{"compound": "SrCa2Te3", "space_group": "C2/c, no. 15", "method": "HSE06", "calculated band-gap energy [eV]": 2.38}
{"compound": "CsHS", "space_group": "P21/m", "method": "SCAN", "calculated band-gap energy [eV]": 3.56}
{"compound": "Sc2TiZnN", "space_group": "P4/mmm, no. 123", "system": "-1.5% strain applied along the [001] axis", "method": "vdW-DF-C09", "calculated band-gap energy [eV]": 0.00}
{"compound": "CoRu", "space_group": "R-3m, no. 166", "system": "under 9 GPa pressure", "method": "r²SCAN-L", "calculated band-gap energy [eV]": 0.00}
{"compound": "Cs2NaGaBr6", "space_group": "Fm-3m, no. 225", "system": "in the Cs2NaInBr6 lattice", "method": "HSE06", "calculated band-gap energy [eV]": 2.69}
{"compound": "rocksalt KBr", "system": "-1.5% strain applied along the [111] axis", "expt.": "unstrained KBr (rock-salt, Fm-3m): band gap = 7.5 eV (approximate)", "method": "GW (G0W0 from r²SCAN)", "calculated band-gap energy [eV]": 7.34}
{"compound": "PtNiGeSi", "space_group": "P4mm, no. 99", "method": "r²SCAN", "calculated band-gap energy [eV]": 0.00}
{"compound": "NaCl-type PuAs", "method": "PBEsol", "calculated band-gap energy [eV]": 0.00}